Calculated properties

crystal & space group & functional & result \\
\hline
CsYSeS & P-3m1, No. 164 & r²SCAN+rVV10 & hole effective mass in the ab plane 0.59 mₑ \\
beta-SrHfS$_3$ & - & DFT (r2SCAN) & m$_h$* along a 0.36 mₑ; m$_h$* (∥ b) 0.63 mₑ; m$_h$* along c 1.7 mₑ \\
ZrSnF6 & Fm-3m & r²SCAN shifted to the HSE06 gap & long-wavelength limit of the optical refractive index n$_∞$ 1.51; high-frequency dielectric constant 2.29; refractive index at 589 nm 1.53; Abbe's number 34; direct-transition absorption onset at α = 1 × 10⁴ cm⁻¹ 5.59 eV; theoretical absorption onset relative to the band gap 0.02 eV \\
FeCo$_2$Rh$_9$ & P4/mmm, No. 123 & DFT (r2SCAN) & magnetization 0.87 T; electron spin polarisation at ε$_F$ -30 % \\
Sc$_3$NiPd$_2$Al$_3$ & P-62m, No. 189 & DFT (r2SCAN) & nearest-neighbour Ni–Al distance 2.46 Å; nearest-neighbour Pd–Al distance 2.72 Å; nearest-neighbour Sc–Pd distance 2.78 Å \\
Be$_3$Mn$_4$Si$_3$O$_{12}$S & P-43n, No. 218 & r²SCAN+U & splitting between the top valence band and the next same-spin band 0.00 eV \\
Sr$_6$BiAs$_2$I$_3$ & C2/m, No. 12 & r²SCAN+rVV10 & theoretical lowest direct bandgap 1.63 eV; theoretical band gap with SOC 1.26 eV \\
CuMnCr$_4$S$_8$ & F-43m, No. 216 & DFT (r2SCAN) & interband contribution to ε$_2$ at 3 eV 8.9; interband contribution to ε$_2$ at 5 eV 6.6 \\